| formula | space group | method | bulk modulus [GPa] |
|---|---|---|---|
| PdIn2 | I4/mcm | DFT (r2SCAN) | 87 |
| InPd3 | No. 59 | DFT (PBEsol) | 173 |
| gallium orthotantalate | No. 65 | HISS | 237 |
| Sn2GeSi9 | P3m1 | SevenNet-l3i5 (machine-learned potential) | 69 |
| ZnMgHg4Se4Te2 | No. 21 | DFT (PBEsol) | 49 |
| In2Lu2Se5S | No. 8 | r2SCAN+D3(BJ) | 36 |
| Sn8PtZn3 | No. 221 | MACE-MPA-0 (machine-learned potential) | 57 |
| CrSn2 | I4/mmm | hybrid DFT (HSE06) | 116 |
| TaNb4N5 | P-6m2 | PET-MAD-S 1.6 (machine-learned potential) | 269 |
| Ir7Ni | No. 225 | DFT (PBEsol) | 361 |
| AlB2N2P | I-4m2 | DFT (LDA) | 223 |
| Ge3C | No. 12 | GFN1-xTB (tight binding) | 96 |
| SnRbSb | No. 156 | PET-OMAD-S (machine-learned potential) | 25 |
| AlHg2AgSe2S2 | No. 8 | DFT (PBEsol) | 46 |
| Au2Rb2Cs2HCl | No. 10 | HISS | 10 |
| Sc3In3Al2N8 | P2/m | DFT (PBEsol) | 207 |